Calculated properties

crystal & symmetry & system & theory & density of states within about 0.4 eV of the Fermi level [states/eV per atom] \\
\hline
cubic Mo5 W3 & Im3̄m, No. 229 & Pb-on-Mo substitution (next to 8 Mo), 1/20 substitution & r²SCAN & 0.491 \\
cubic Ag1 Au1 Ca2 & Fm3̄m, No. 225 & Pd-on-Au substitution, 1/8 substitution & r2SCAN+SOC & 0.562 \\